DFT results

Q: What does r2SCAN with HSE06 band edges + a polaron self-interaction correction give for B at the Si position in alpha-quartz silica (remark: this method missed its lab check on levels)?
A: The ZPL position for electron capture by a center of charge 0 is 4.88 eV, the reorganization energy for electron capture by the q = 0 defect is 1.52 eV, the avg. phonon energy (e⁻ capture at q = 0) is 105 meV, the lower bound on the Huang–Rhys factor S for electron capture in charge state 0 is 14.5, the classical barrier for nonradiative electron capture in the 0 charge state is 1.87 eV and the PL band width W(300 K) for electron capture by the 0 state is 0.96 eV.

Task: estimate the r2SCAN with HSE06 band edges result for interstitial P in wurtzite BeO in P63mc (remark: a lower state may be missing).
Answer: ZPL position for electron capture by a center of charge +1 5.29 eV, reorganization energy for electron capture by the q = +1 defect 3.78 eV, avg. phonon energy (e⁻ capture at q = +1) 63 meV, lower bound on the Huang–Rhys factor S for electron capture in charge state +1 60.1, classical barrier for nonradiative electron capture in the +1 charge state 0.15 eV and PL band width W(300 K) for electron capture by the +1 state 1.25 eV

Task: estimate the r2SCAN+rVV10 with HSE06 band edges result for Rh on Mo's site in 2H-MoS2 in P63/mmc.
Answer: zero-phonon line for hole capture in charge state -1 0.79 eV, lattice relaxation energy for hole capture by the -1 charge state 0.14 eV, mean phonon energy of the q → q + 1 hole-capture transition with q = -1 23 meV, HR factor S, lower limit (h⁺ capture, charge state -1) 6.3, classical hole capture barrier from the configuration coordinate diagram (initial charge -1) 0.73 eV and free-to-bound emission linewidth at 300 K (hole capture in charge state -1) 0.21 eV

Task: estimate the HSE06 result for La at the Al position in α-aluminum fluoride in R-3c (remark: a charge may not be stable).
Answer: ZPL position for electron capture by a center of charge +1 10.01 eV, reorganization energy for electron capture by the q = +1 defect 2.70 eV, avg. phonon energy (e⁻ capture at q = +1) 69 meV, lower bound on the Huang–Rhys factor S for electron capture in charge state +1 39.3, classical barrier for nonradiative electron capture in the +1 charge state 4.95 eV and PL peak position for radiative electron capture by the +1 charge state 7.31 eV

Task: estimate the r2SCAN+rVV10 with HSE06 band edges result for P at the B position in hexagonal boron nitride.
Answer: ZPL position for electron capture by a center of charge +1 3.83 eV, reorganization energy for electron capture by the q = +1 defect 1.05 eV, avg. phonon energy (e⁻ capture at q = +1) 99 meV, lower bound on the Huang–Rhys factor S for electron capture in charge state +1 10.6, classical barrier for nonradiative electron capture in the +1 charge state 1.86 eV and PL band width W(300 K) for electron capture by the +1 state 0.77 eV

Task: estimate the HSE06 result for Pd at the Cu position in cuprite cuprous oxide.
Answer: zero-phonon line for hole capture in charge state -1 1.26 eV, lattice relaxation energy for hole capture by the -1 charge state 0.07 eV, emission peak energy for radiative hole capture in charge state -1 1.19 eV and free-to-bound emission linewidth at 300 K (hole capture in charge state -1) 0.14 eV

Q: What does HSE06 give for Cr at the Zr position in ferroelectric orthorhombic zirconia (remark: this method missed its lab check on levels)?
A: The ZPL position for electron capture by a center of charge 0 is 3.85 eV, the reorganization energy for electron capture by the q = 0 defect is 1.36 eV, the avg. phonon energy (e⁻ capture at q = 0) is 75 meV, the lower bound on the Huang–Rhys factor S for electron capture in charge state 0 is 18.2, the classical barrier for nonradiative electron capture in the 0 charge state is 1.14 eV and the PL peak position for radiative electron capture by the 0 charge state is 2.49 eV.

Q: What does DD-RSH-CAM give for Na on In's site in InAl7N8 in Cm (an ordered alloy)?
A: The ZPL position for electron capture by a center of charge -1 is 2.64 eV, the reorganization energy for electron capture by the q = -1 defect is 0.77 eV, the avg. phonon energy (e⁻ capture at q = -1) is 74 meV, the lower bound on the Huang–Rhys factor S for electron capture in charge state -1 is 10.5, the classical barrier for nonradiative electron capture in the -1 charge state is 1.13 eV and the PL peak position for radiative electron capture by the -1 charge state is 1.87 eV.